SnHfSiGeO₈ (I4̄, tetragonal) | r²SCAN (remark: doubtful) | hole effective mass m_h* harmonically averaged over directions: 1.496 m_0
Cu5Zn2 (R-3m) | r²SCAN | electronic density of states near the Fermi level (within about 0.2 eV): 0.276 states/eV per atom
(100) orthorhombic yttrium manganite surface (Pnma, orthorhombic), 8.4-Å-thick slab | GGA-PBEsol | electron affinity: 4.04 eV
D03 LaMg₃, lanthanum-site zirconium, sublattice concentration 1/8 | r²SCAN (remark: doubtful) | electronic density of states near the Fermi level (within about 0.4 eV): 0.457 states/eV per atom
WTe2, neutral W vacancy in a sheet, 36-atom cell | GGA-PBE | electron work function: 4.37 eV
HfGeZrTiO₈ (C2, monoclinic), neutral vacant oxygen site (next to 1 Ti), 24-atom supercell, referenced to the pure elements | GGA-PBEsol (remark: doubtful: it relaxed to a cell whose proportions differ from the given one's by over 8%) | E_f: 5.89 eV
Zn₂SiGeN₄ (P2₁, monoclinic) | GGA-PBE | highest Γ-point phonon frequency of the simulation cell: 831.7 cm^-1 | ZnGeN₂–ZnSiN₂ mixing energy (P21/c endmembers as reference): 2.793 meV per atom
ordered Sn₀.₇₅Si₀.₂₅O₂ (P2, monoclinic) | MACE-MPA-0 (machine-learned potential) | transverse elastic wave velocity in the polycrystal: 3.847 km s⁻¹ | Debye temperature from elastic constants: 573.0 K